| formula | space group | functional | result |
|---|---|---|---|
| double perovskite ReSr2LiO6 | #225 | r2SCAN | elastic constant (C11) 164 GPa; elastic constant (C12) 75.8 GPa; elastic constant (C44) 74.6 GPa |
| C12H14N2O2S2 | #2 | r2SCAN+rVV10 | electrons per atom (filled shells, C 2p) 2.7; band centre from the valence band top (filled shells, C 2p) -5.16 eV; electrons per atom (filled shells, H 1s) 0.7; band centre from the valence band top (filled shells, H 1s) -5.80 eV; electrons per atom (filled shells, O 2p) 4.5; band centre from the valence band top (filled shells, O 2p) -4.29 eV |
| Ba3Pt2Ga2 | Immm | r2SCAN | permittivity at 633 nm (ε1) -2.0; permittivity at 633 nm (ε2) 12 |
| Zn3Co2La | #51 | r2SCAN | states at the Fermi level 0.48 per eV per atom |
| Mg4NCl5 | #12 | HSE06 | theoretical band gap 4.82 eV |
| SnGa4Se7 | #7 | r2SCAN+rVV10 | mean Bader basin volume (Ga) 14.4 Å³; mean Bader basin volume (Sn) 32.1 Å³; mean Bader basin volume (Se) 32.4 Å³ |
| Au4PdCa | #216 | r2SCAN | unscreened plasma energy of free electrons 4.69 eV; interband onset 0.58 eV; plasmonic quality −ε1/ε2 at 633 nm 0.74; sunlight absorbed by an opaque piece 35 %; daylight through a 10 nm film 33 %; mean interband ε2 from 800 to 2500 nm 39 |
| C16H12BrNO3 | P-1 | r2SCAN+rVV10 | field gradient Vzz (N) -6.05 ×10²¹ V/m²; field gradient's asymmetry (N) 0.30; quadrupole coupling size (N) 2.99 MHz; highest NQR line (N) 2.47 MHz; field gradient Vzz (Br) 73.1 ×10²¹ V/m²; field gradient's asymmetry (Br) 0.12 |
| ScAgSrTe3 | #62 | r2SCAN+rVV10 | nearest neighbours (Ag–Te) 2.80 Å; nearest neighbours (Sc–Te) 2.91 Å; nearest neighbours (Sr–Te) 3.30 Å |
| Bi4O5Br2 | #4 | r2SCAN shifted to the HSE06 gap+SOC | onset of direct absorption at 1 per μm 3.50 eV; theoretical onset above band gap 0.22 eV; onset of direct absorption at 10 per μm 3.81 eV; direct absorption at 589 nm 0.00 per μm; efficiency of an ideal solar cell 0.5 μm thick by direct absorption 1.3 % |
| Ca2MgAg3Zn4 | P-4m2 | r2SCAN | mean Bader basin volume (Ca) 15.0 Å³; mean Bader basin volume (Mg) 7.7 Å³; mean Bader basin volume (Ag) 26.8 Å³; mean Bader basin volume (Zn) 21.6 Å³ |
| LaNi2SnSb | P4/nmm | r2SCAN | absorption of a small sphere in water (400 to 700 nm) 17 μm²/μm³; absorption of a small sphere in water (700 to 1350 nm) 9.0 μm²/μm³ |